Formula  Symmetry  System  Method  Remark  ΔE_sub [eV]
CdSe  Fm-3m  Ni substituting for Cd, 1 in 16  DFT (PBEsol)  -  1.10
Mg₇Sb  No. 225  Li-on-Mg substitution (next to 12 Mg), 1 out of 28  SOGGA  -  0.07
Ba₂LaHfO₆  No. 12  Nb-on-Hf substitution, 1 out of 4  TM  doubtful: it includes the strain energy of another functional's geometry  -0.48
TiNb6Ga  Amm2  Al substituting for Ga, 1 in 4  DFT (PBEsol)  -  0.15
Sn₂GeSi  No. 6  Sb-on-Sn substitution (site 4 of 6), 1 out of 12  hybrid DFT (HSE06)  doubtful: it includes the strain energy of another functional's geometry  0.63
Sr₅Ga₂Al₃Sn  No. 187  Pb-on-Ga substitution, 1 out of 6  DFT-LDA  doubtful: it includes the strain energy of another functional's geometry  0.01
Mo₂Si  No. 140  Ta-on-Mo substitution, 1 out of 16  DFT (PBEsol)  -  -0.40
Cd₄HgZn₃Se₈  No. 156  Sb-on-Se substitution (site 4 of 8), 1 out of 24  DFT-LDA  doubtful: it includes the strain energy of another functional's geometry  2.25
Hf₃AlN  No. 63  Mg-on-Hf substitution (15-fold site), 1 out of 18  hybrid DFT (HSE06)  -  1.76
HfSnTe₄  No. 156  Pb-on-Sn substitution, 1 out of 4  DFT-LDA  doubtful: it includes the strain energy of another functional's geometry  0.58
Zr₄ZnGa  No. 97  Sn-on-Ga substitution, 1 out of 4  rev-vdW-DF2  doubtful: it includes the strain energy of another functional's geometry  0.44
YNi4Zn8  C2/m  Pd substituting for Ni, 1 in 8  r2SCAN+rVV10  -  -0.43